Calculated properties

formula & symmetry & case & functional & work function [eV] \\
\hline
ZnSiBi2(11-20) surface & R3m & 9.0 Å film & GGA-PBE & 4.18 \\